Crystal & System & Method & Remark & Core-level Hf 4f7/2 binding energy (from the vacuum level of the adsorbate-free surface, calibrated to one measured line) [eV] \\
\hline
fluorinated monoclinic HfO2(-111) surface (18.3 F/nm²) & surface Hf atom (bonded to 4 O and 4 F; 2.4 Å below the adsorbate-free surface's top heavy atom; one of 3 alike) beside intact adsorbed Sn(NMe2)4, surface concentration Γ = 0.76 nm⁻² & r2SCAN ΔSCF on r2SCAN+rVV10 geometries & its lab check passed, but had no case like this; the surface is metastable, as it has a lower form; its calibration, in a metal, may not carry over; a bond of the surface opens; less sure for a transition metal in a compound & 24.61 \\